## ordered W0.75Mo0.25Se2 (Pmm2), under 1.5 GPa
GLLB-SC results
remark: doubtful
electron effective mass: 0.69 electron masses

## GdAuSb2 (P4/nmm)
DFT-PBEsol results
formation energy: -0.73 eV per atom

## Ba2CaTeO6 (Fm-3m)
DFT-PBEsol results
volume: 14.8 Å³ per atom

## PdNi7Ge4Si4 (Pm), +2.25% biaxial strain parallel to (001)
DFT-PBE results
density of states within about 0.4 eV of the Fermi level: 0.352 states/eV per atom
mean in-plane stress, positive in tension: 3.374 GPa

## ordered In0.5Ga0.5AlO3 (R3)
SevenNet-l3i5 (machine-learned potential) results
elastic constant C44: 82.66 GPa
Poisson's ratio (Hill average): 0.297
longitudinal speed of sound in a polycrystal: 7.611 km/s
transverse speed of sound in a polycrystal: 4.088 km/s
elastic Debye temperature: 628.7 K

## A-type Y2O3 (P-3m1), +2% biaxial strain in the (10-10) plane, other dimensions held
DFT (LDA) results
energy relative to the unstrained cell: 10.87 meV/atom
mean in-plane stress, positive in tension: 6.489 GPa

## V6AlSb (Pm-3)
SevenNet-l3i5 (machine-learned potential) results
volume: 14.5 Å³ per atom

## InGaO3 (Cm), +3% uniaxial strain parallel to [010]
HSE06@PBE results
computed smallest direct gap: 2.837 eV
experiment: unstrained InGaO3 (β-Ga2O3 type, C2/m): band gap = 3.3 eV (approximate)